DFT results

At the DFT (PBEsol) level, AuPt₂Ca₃ (Cmmm, no. 65) shows a volume per atom of 21.1 Å³ per atom.